First-principles data

## single Ru adatom at an A step (square microfacet) of Ru(0001) whose edge carries Bi in every third site
PBEsol results
remark: the same calculation in r2SCAN+rVV10 missed its lab check on barriers; the adatom is metastable, as it's lower once it enters or rearranges the surface; functionals disagree on its spin; the added element's arrangement is assumed
hopping activation energy on the upper side of the step, on the terrace: 0.746 eV
activation energy for adatom hopping along the foot of the step: 1.742 eV
step-edge crossing barrier for a downward hop, referenced to the adatom at the upper edge: 1.024 eV
ESB for a descending hop (descent transition state relative to terrace transition state): 0.652 eV
energy barrier for an adatom at the upper step edge to descend by exchange with a step-edge atom: 0.405 eV
ΔEES for the exchange mechanism, ETS(descent) − ETS(terrace): 0.032 eV

## loss of one H atom from adsorbed AlHCl to the surface, forming AlCl* and H*, on Al-terminated RuAl(100)
rev-vdW-DF2 results
remark: this method puts whole depositions too far uphill
reaction energy relative to isolated adsorbed species, without coadsorbate interactions: 0.62 eV

## acid dissociation [Fe(C3H4N2)(H2O)5]²⁺ ⇌ [Fe(C3H4N2)(OH)(H2O)4]⁺ + H⁺ in water, ligand, in any protonation state: pyrazole
PBE0-D3(BJ)/SMD//B3LYP-D4 with 12 explicit outer waters results
remark: the same calculation in ωB97M-V/SMD missed its lab check; the method's mean absolute error on like measurements is 2.2 log units
−log₁₀ Ka (T = 25 °C): 5.3

## CH3N(CH2)CH2CHN(CH2)CH3* fragmentation step giving CH3NCH2CHN(CH2)CH3* + CH2* on a CoSi(100) slab with an Co/Si mixed termination
rev-vdW-DF2 results
remark: not checked against measurements
reaction energy relative to isolated adsorbed species, without coadsorbate interactions: -0.17 eV

## H-covered Si(001)-2×1 with unrebonded SB steps, reaction SiHCl(g) + H* → SiH2Cl* (insertion in a surface bond) at a surface Si atom at a step's edge, 4.73 nm² cell
transition-state theory on HSE06-D3(BJ)//r2SCAN+rVV10 results
remark: not checked against measurements
lg(r/s⁻¹) per free surface site, gas → TS, 1 Torr, 1000 °C: 4.2
log10[k(400 °C)/s⁻¹], starting from the adsorbed state: 11.3
log10[k(600 °C)/s⁻¹], starting from the adsorbed state: 11.6
log10[k(800 °C)/s⁻¹], starting from the adsorbed state: 11.8
log10[k(1000 °C)/s⁻¹], starting from the adsorbed state: 11.9

## 4H-SiC [P63mc], B on C's site, 4H polytype, charge 0, spin 1/2, on the quasi-cubic site of C, about C1 symmetry, nucleus: C with 4 Si at 1.89 to 1.91 Å, 3.06 Å from the atom with the most spin, mean of 2 alike
DD-PBE0 on HSE06 geometries results
isotropic ¹³C hyperfine coupling constant: 14.4 MHz
axial component b of the carbon-13 hyperfine tensor (A∥ = a + 2b): 10.7 MHz
N↑ − N↓ in the atom's Voronoi cell: 0.097 electrons

## B-Ta2O5 [C2/c, no. 15], Cr interstitial, with the pure elements as reservoirs
HSE06 results
remark: a lower state may be missing; an unsure finite-size correction; a hybrid suits this metal reservoir poorly; not checked against measurements
E_form at the VBM (q = +6): -12.89 eV

## monoclinic HfO2 [P21/c], Fe on Hf's site, charge -1, 5 unpaired electrons, no free-carrier scattering, 1e20 defects/cm³, averaged over directions
HSE06 (partly with r2SCAN force constants) + T-matrix and Boltzmann transport results
remark: the same calculation in r2SCAN missed its lab check on dopants that give free carriers; the defect's scattering is probably a little low; leaves out scattering by the defect's spin or reorientation; the host's anharmonic force constants fit less well than usual
lattice contribution to thermal conductivity at 300 K including boundary scattering with Lb = 20 nm: 4.97 W/m-K
lattice contribution to thermal conductivity at 300 K including boundary scattering with Lb = 100 nm: 7.46 W/m-K
lattice contribution to thermal conductivity at 300 K including boundary scattering with Lb = 1000 nm: 10.2 W/m-K

## non-crystalline As2Se3, reaction As-As + H2O → As-OH + H-As of one molecule with one As-As bond, at one 2.48 Å bond picked as typical, with the attacked As bonded to 2 Se and 1 As, and the leaving As to 2 Se and 1 As at angles of 87° and 88° to the bond, in the product
r2SCAN+rVV10 results
remark: a learned potential made the glass
q_Bader(attacked As): 0.95 e
Bader charge on the leaving As atom: 0.58 e
net Bader charge on the reacting molecule's O: -1.21 e
net Bader charge on the transferring H: -0.23 e

## VRh3 [Pm-3m, no. 221], r2SCAN structure
r2SCAN + SOC results
ρ₀λ product (constant mean free path approximation): 9.35 ×10⁻¹⁶ Ω m²

## Br2/fluorinated α-Al2O3(0001) (15.3 bridging F nm⁻²), coverage 0.73 per nm², intact
HSE06-D3//r2SCAN+rVV10 results
remark: not checked against measurements
ΔE_ads (negative means binding): -0.30 eV

## a-InZnO (In:Zn = 1:2), O atom (bonded to 1 In and 3 Zn; to 2 In and 3 Zn without the defect; 2.69 Å from the defect) at interstitial H (charge -1; as H on metal; nearest metals Zn at 1.5 Å, In at 2.2 Å, Zn at 2.5 Å, In at 2.6 Å and Zn at 2.8 Å)
HSE06 on r2SCAN geometries results
remark: such values missed their lab check; a learned potential made the glass; usually not the lowest form at this charge; includes a lasting rearrangement of the glass
C_Q(¹⁷O): 3.74 MHz